| Compound | Space group | Functional | Remark | Result |
|---|---|---|---|---|
| CsCl-type PbS | - | r2SCAN+SOC | The undoped crystal's own electrons and holes change the coefficient by 10 μV/K or more up to 10²¹ per cm³ at 300 K, up to 10²¹ at 600 K and up to 10²¹ at 900 K, and the second set's often at heavier doping and lower temperature too. Those values hang on the overlap, and on giving electrons and holes the same relaxation time. r2SCAN can close a real gap. HSE06 gives these bands no gap | intrinsic Seebeck coefficient at 300 K with DOS scattering -12 μV K⁻¹; intrinsic Seebeck coefficient at 600 K with DOS scattering -69 μV K⁻¹; intrinsic Seebeck coefficient at 900 K with DOS scattering -76 μV K⁻¹ |
| silver indium gallium telluride (Ag₂InGaTe₄) | I-4 | HSE06+SOC | - | intrinsic Seebeck coefficient at 600 K with DOS scattering -783 μV K⁻¹; intrinsic Seebeck coefficient at 900 K with DOS scattering -522 μV K⁻¹ |
| barium bismuth indium selenide (Ba₂BiInSe₅) | Cmc2₁ | r2SCAN+SOC | - | intrinsic Seebeck coefficient at 900 K with DOS scattering -554 μV K⁻¹ |
| orthorhombic antiperovskite Ba₃SiO | - | r2SCAN+SOC | The undoped crystal's own electrons and holes change the coefficient by 10 μV/K or more up to 10¹⁹ per cm³ at 600 K and up to 10²⁰ at 900 K, and the second set's often at heavier doping and lower temperature too. Those values, of which some even have their sign reversed, hang on the gap, and on giving electrons and holes the same relaxation time. r2SCAN usually makes a gap too narrow. HSE06 gives these bands a gap of 0.60 eV | intrinsic Seebeck coefficient at 300 K with DOS scattering -646 μV K⁻¹; intrinsic Seebeck coefficient at 600 K with DOS scattering -314 μV K⁻¹; intrinsic Seebeck coefficient at 900 K with DOS scattering -204 μV K⁻¹ |
| Si₂BP | I-42d | r2SCAN+SOC | The undoped crystal's own electrons and holes change the coefficient by 10 μV/K or more up to 10¹⁸ per cm³ at 600 K and up to 10¹⁹ at 900 K, and the second set's often at heavier doping and lower temperature too. Those values hang on the gap, and on giving electrons and holes the same relaxation time. r2SCAN usually makes a gap too narrow. HSE06 gives these bands a gap of 0.93 eV | intrinsic Seebeck coefficient at 300 K with DOS scattering -267 μV K⁻¹; intrinsic Seebeck coefficient at 600 K with DOS scattering -154 μV K⁻¹; intrinsic Seebeck coefficient at 900 K with DOS scattering -113 μV K⁻¹ |
| anti-K2NiF4-type Ca₄As₂O | - | HSE06+SOC | - | intrinsic Seebeck coefficient at 900 K with DOS scattering -890 μV K⁻¹ |
| zirconium osmium silicide (ZrOsSi) | Pnma | HSE06+SOC | - | intrinsic Seebeck coefficient at 300 K with DOS scattering 116 μV K⁻¹; intrinsic Seebeck coefficient at 600 K with DOS scattering 86 μV K⁻¹; intrinsic Seebeck coefficient at 900 K with DOS scattering 59 μV K⁻¹ |
| Cd₅TeS₄ | R3m | HSE06+SOC | - | intrinsic Seebeck coefficient at 300 K with DOS scattering -489 μV K⁻¹; intrinsic Seebeck coefficient at 600 K with DOS scattering -266 μV K⁻¹; intrinsic Seebeck coefficient at 900 K with DOS scattering -196 μV K⁻¹ |
| AgZn2BO4 | I-42m | r2SCAN+SOC | The undoped crystal's own electrons and holes change the coefficient by 10 μV/K or more up to 10¹⁹ per cm³ at 900 K, and the second set's often at heavier doping and lower temperature too. Those values hang on the gap, and on giving electrons and holes the same relaxation time. r2SCAN usually makes a gap too narrow. HSE06 gives these bands a gap of 2.09 eV | intrinsic Seebeck coefficient at 600 K with DOS scattering -750 μV K⁻¹; intrinsic Seebeck coefficient at 900 K with DOS scattering -494 μV K⁻¹ |
| LaIrSi-type BaPtAs | - | HSE06+SOC | - | intrinsic Seebeck coefficient at 300 K with DOS scattering -27 μV K⁻¹; intrinsic Seebeck coefficient at 600 K with DOS scattering -28 μV K⁻¹; intrinsic Seebeck coefficient at 900 K with DOS scattering -28 μV K⁻¹ |
| NiN2Se2 | C2/m | HSE06+SOC | - | intrinsic Seebeck coefficient at 300 K with DOS scattering 501 μV K⁻¹; intrinsic Seebeck coefficient at 600 K with DOS scattering 273 μV K⁻¹; intrinsic Seebeck coefficient at 900 K with DOS scattering 185 μV K⁻¹ |
| scandium telluride (Sc₂Te₃) | P-31c | HSE06+SOC | - | intrinsic Seebeck coefficient at 300 K with DOS scattering 891 μV K⁻¹; intrinsic Seebeck coefficient at 600 K with DOS scattering 450 μV K⁻¹; intrinsic Seebeck coefficient at 900 K with DOS scattering 306 μV K⁻¹ |
| hafnium platinum silicide (HfPtSi) | Pnma | HSE06+SOC | - | intrinsic Seebeck coefficient at 300 K with DOS scattering -24 μV K⁻¹; intrinsic Seebeck coefficient at 600 K with DOS scattering -41 μV K⁻¹; intrinsic Seebeck coefficient at 900 K with DOS scattering -46 μV K⁻¹ |
| strontium chromium oxide (Sr₂CrO₅) | C2/m | r2SCAN+SOC | The undoped crystal's own electrons and holes change the coefficient by 10 μV/K or more up to 10¹⁹ per cm³ at 900 K, and the second set's often at heavier doping and lower temperature too. Those values hang on the gap, and on giving electrons and holes the same relaxation time. r2SCAN usually makes a gap too narrow. HSE06 gives these bands a gap of 2.13 eV | intrinsic Seebeck coefficient at 600 K with DOS scattering 978 μV K⁻¹; intrinsic Seebeck coefficient at 900 K with DOS scattering 693 μV K⁻¹ |
| ZrIrBi | F-43m | r2SCAN+SOC | The undoped crystal's own electrons and holes change the coefficient by 10 μV/K or more up to 10¹⁸ per cm³ at 600 K and up to 10¹⁹ at 900 K, and the second set's often at heavier doping and lower temperature too. Those values, of which some even have their sign reversed, hang on the gap, and on giving electrons and holes the same relaxation time. HSE06 gives these bands a gap of 0.77 eV | intrinsic Seebeck coefficient at 300 K with DOS scattering -682 μV K⁻¹; intrinsic Seebeck coefficient at 600 K with DOS scattering -333 μV K⁻¹; intrinsic Seebeck coefficient at 900 K with DOS scattering -216 μV K⁻¹ |
| barium cadmium germanide (BaCdGe) | P6₃/mmc | HSE06+SOC | - | intrinsic Seebeck coefficient at 300 K with DOS scattering 78 μV K⁻¹; intrinsic Seebeck coefficient at 600 K with DOS scattering 77 μV K⁻¹; intrinsic Seebeck coefficient at 900 K with DOS scattering 69 μV K⁻¹ |